First-principles data

PET-OMat-S (machine-learned potential) run on chromium nitride CrN2 (space group P6_3/mmc, hexagonal) finished: Voigt–Reuss–Hill shear modulus = 240.0 GPa, E_Hill = 583.2 GPa, C11 = 557.8 GPa, C12 = 193.3 GPa, C13 = 152.7 GPa, C33 = 1050 GPa
MACE-MPA-0 (machine-learned potential) run on intermetallic Co4Ga3Sn (space group R-3m, rhombohedral) finished: Voigt–Reuss–Hill shear modulus = 51.53 GPa, E_Hill = 139.8 GPa, C11 = 253.7 GPa, C12 = 130.5 GPa, C13 = 115.9 GPa, C33 = 236.9 GPa
PET-OMat-S (machine-learned potential) run on intermetallic Y5Cu4Al (space group P4/mmm, tetragonal) finished: Voigt–Reuss–Hill shear modulus = 32.06 GPa, E_Hill = 82.98 GPa, C11 = 101.5 GPa, C12 = 48.55 GPa, C13 = 52.83 GPa, C33 = 93.08 GPa
MACE-MPA-0 (machine-learned potential) run on uranium antimonide USb2 (space group P4/nmm, tetragonal) finished: Voigt–Reuss–Hill shear modulus = 31.03 GPa, E_Hill = 81.99 GPa, C11 = 121.3 GPa, C12 = 82.76 GPa, C13 = 41.26 GPa, C33 = 120.8 GPa
SevenNet-l3i5 (machine-learned potential) run on Fe6GaSi (space group P-6m2) finished: Voigt–Reuss–Hill shear modulus = 53.81 GPa, E_Hill = 141.8 GPa, C11 = 212.1 GPa, C12 = 118.5 GPa, C13 = 63.77 GPa, C33 = 250.4 GPa
SevenNet-0 (machine-learned potential) run on Sc2Y6CN (space group P4/mmm, tetragonal) finished: Voigt–Reuss–Hill shear modulus = 24.11 GPa, E_Hill = 64.38 GPa, C11 = 112.9 GPa, C12 = 40.09 GPa, C13 = 37.58 GPa, C33 = 130.1 GPa
PET-OMat-S (machine-learned potential) run on SrPbPBr (space group R3m, rhombohedral) finished: Voigt–Reuss–Hill shear modulus = 12.20 GPa, E_Hill = 30.34 GPa, C11 = 54.40 GPa, C12 = 15.36 GPa, C13 = 8.00 GPa, C33 = 23.44 GPa
MACE-MPA-0 (machine-learned potential) run on hafnium iridium iron boride HfIrFeB2 (space group I-4m2, tetragonal) finished: Voigt–Reuss–Hill shear modulus = 109.9 GPa, E_Hill = 283.8 GPa, C11 = 336.8 GPa, C12 = 214.4 GPa, C13 = 155.1 GPa, C33 = 327.5 GPa
GGA-PBEsol run on TiSiSe (space group P4/nmm, tetragonal) finished: Voigt–Reuss–Hill shear modulus = 87.98 GPa, E_Hill = 212.8 GPa, C11 = 249.3 GPa, C12 = 83.72 GPa, C13 = 76.62 GPa, C33 = 155.5 GPa
SevenNet-l3i5 (machine-learned potential) run on intermetallic RuCu5 (space group Cmmm, orthorhombic), at 5 GPa finished: Voigt–Reuss–Hill shear modulus = 43.68 GPa, E_Hill = 121.8 GPa, ν_VRH = 0.394, longitudinal wave velocity of the polycrystalline aggregate = 5.087 km/s, polycrystalline transverse sound velocity = 2.128 km/s, Debye temperature Θ_D from the average sound velocity = 312.9 K
MACE-MPA-0 (machine-learned potential) run on strontium tungsten nickel arsenide SrWNiAs2 (space group I-4m2, tetragonal) finished: Voigt–Reuss–Hill shear modulus = 24.05 GPa, E_Hill = 65.08 GPa, C11 = 113.8 GPa, C12 = 66.16 GPa, C13 = 55.40 GPa, C33 = 90.97 GPa
GGA-PBEsol run on Sn3SiO8 (space group C222) finished: Voigt–Reuss–Hill shear modulus = 61.58 GPa, E_Hill = 164.6 GPa, ν_VRH = 0.337, longitudinal wave velocity of the polycrystalline aggregate = 6.599 km/s, polycrystalline transverse sound velocity = 3.275 km/s
MACE-MPA-0 (machine-learned potential) run on AuKSe2O8 (space group P-1, triclinic) finished: Voigt–Reuss–Hill shear modulus = 7.39 GPa, E_Hill = 18.79 GPa, ν_VRH = 0.271, longitudinal wave velocity of the polycrystalline aggregate = 2.524 km/s, polycrystalline transverse sound velocity = 1.414 km/s, Debye temperature Θ_D from the average sound velocity = 173.9 K
MACE-MPA-0 (machine-learned potential) run on yttrium platinum germanide YPt3Ge (space group P4mm, tetragonal) finished: Voigt–Reuss–Hill shear modulus = 44.61 GPa, E_Hill = 118.6 GPa, C11 = 162.5 GPa, C12 = 69.03 GPa, C13 = 93.79 GPa, C33 = 224.9 GPa
PET-OMat-S (machine-learned potential) run on WPtNi6 (space group P4/mmm) finished: Voigt–Reuss–Hill shear modulus = 89.32 GPa, E_Hill = 235.3 GPa, C11 = 290.9 GPa, C12 = 174.9 GPa, C13 = 177.2 GPa, C33 = 292.4 GPa
PET-OMat-S (machine-learned potential) run on lanthanum gallium selenide LaGaSe2 (space group Cm, monoclinic) finished: Voigt–Reuss–Hill shear modulus = 32.38 GPa, E_Hill = 80.91 GPa, ν_VRH = 0.249, longitudinal wave velocity of the polycrystalline aggregate = 4.013 km/s, polycrystalline transverse sound velocity = 2.319 km/s, Debye temperature Θ_D from the average sound velocity = 261.2 K